Simulation summary

Crystal; System; Functional; Remark; ¹¹⁵In NQCC (C_Q) [MHz]
InGaZnO4 (amorphous, quench rate = 270 K/ps); "In atom (bonded to 5 O; to 6 O without the defect; 3.96 Å from the defect) at an O vacancy holding one H (charge -1; as H on metal; the missing O was bonded to 2 In and 1 Ga; nearest metals Zn at 1.7 Å, In at 2.0 Å, In at 2.5 Å, Zn at 3.0 Å and Ga at 3.5 Å)"; HSE06 on r²SCAN geometries; "such values missed their lab check, which had only other elements; a learned potential made the glass; it may ionize in a larger cell; metals trap two of the electrons, and in HSE06 such forms are almost never as stable as charge +1"; -114